1. CoNiRuSi6 in Imm2: DFT (PBEsol) (remark: doubtful: the cell and its end members may not have kept one structure) CoNi2Si6–CoRu2Si6 mixing energy (Immm endmembers as reference) 18.38 meV per atom